Simulation summary

HSE06 run on FeSi-type OsSi (P2_13, cubic) finished: computed band-gap energy = 1.14 eV; vs lab value: band gap = 0.34 eV (cubic FeSi type, 300 K)
HSE06 run on orthorhombic TlVO3 (Pbcm, orthorhombic) finished: computed band-gap energy = 4.03 eV
HSE06 run on Na2SrHgSb2 (Pmc21) finished: computed band-gap energy = 0.24 eV
HSE06 run on monoclinic LiZnAlO3 (C2/m, monoclinic) finished: computed band-gap energy = 5.47 eV
DD-RSH-CAM with spin-orbit coupling run on rhombohedral LaGaO3 finished: computed band-gap energy = 6.52 eV; vs lab value: LaGaO3 (orthorhombic perovskite, Pnma): band gap = 4.4 eV
HSE06 run on CaSnS3 (R-3) finished: computed band-gap energy = 2.74 eV; vs lab value: CaSnS3 (orthorhombic, Pnma): band gap = 1.72 eV (film)
HSE06 run on rhombohedral Ba2HfSbO6 (R3m, rhombohedral) finished: computed band-gap energy = 3.30 eV
HSE06 run on monoclinic Ba(N3)2 (C2/m, monoclinic) finished: computed band-gap energy = 4.96 eV
GW (G₀W₀@r²SCAN) run on monoclinic Cs2Nb2OSe5 (P2_1, monoclinic), start: r²SCAN finished: computed band-gap energy = 1.98 eV
rev-vdW-DF2 run on monoclinic InIBr2Cl2 (C2/m, monoclinic) finished: computed band-gap energy = 0.81 eV
r²SCAN+rVV10 run on rock-salt CaO (Fm-3m, cubic) finished: computed band-gap energy = 4.16 eV; vs lab value: band gap = 7.09 eV (rock-salt)
HSE06 run on orthorhombic Rb2NaAs (Cmcm, orthorhombic) finished: computed band-gap energy = 0.61 eV